Computed values

* atomic I adsorbed on N-terminated ε-TaN(10-11): RPBE//rev-vdW-DF2 (remark: the same calculation in rev-vdW-DF2 missed its lab check) adsorption energy ΔE_ads (exothermic negative) -3.20 eV, formation energy relative to HI(g) and H₂(g) -2.17 eV
* 4H-SiC, substitutional vanadium on the carbon site, 4H polytype, C k site, charge state +3, off-site V resembling an interstitial-vacancy pair, free-carrier scattering neglected, defect concentration 1×10²⁰ cm⁻³, directionally averaged: PBEsol (partly with r2SCAN force constants) + T-matrix and Boltzmann transport (remark: the same calculation in r2SCAN missed its lab check on dopants that give free carriers; the defect's scattering is probably a little low; from a small supercell, whose images affect the defect strongly) phonon thermal conductivity at 300 K with defect-induced force-constant changes but no mass difference 140 W/(m·K)
* polar orthorhombic ZrO₂ with Ti substituting for 6.25% of the cations, (111) film, +1% biaxial strain, Zr₃₀Ti₂O₆₄ SQS cell, homogeneous polarization switching via the tetragonal phase: r2SCAN+rVV10 (remark: this method missed its lab check; real films switch at far lower fields) intrinsic switching field from the maximum slope of the energy path, forward 7.5 MV/cm, Ec,int from the path's maximum slope, backward direction 10.2 MV/cm
* OH-terminated amorphous Al₂O₃ (7.2 OH nm⁻²), reaction ethanedithiol → C2H5S2* + H* (by S-H scission; ethanedithiol = 1,2-ethanedithiol), 1.11 nm² surface unit cell, gas-phase pressure of 10 Pa: transition-state theory on ωB97M-V//r2SCAN+rVV10 (remark: r2SCAN+rVV10 missed its lab check on sticking probabilities; one patch of a glass that a learned potential made; the product can fall back, so it assumes a further step that takes 1 s; the slab has a lower form; with estimated vibrations) lg(r_net / s⁻¹) per site, competing pathways excluded, T = 150 °C -6.7, lg(r_net / s⁻¹) per site, competing pathways excluded, T = 250 °C -8.4, lg(r_net / s⁻¹) per site, competing pathways excluded, T = 350 °C -9.5, lg(r_net / s⁻¹) per site, competing pathways excluded, T = 450 °C -10.4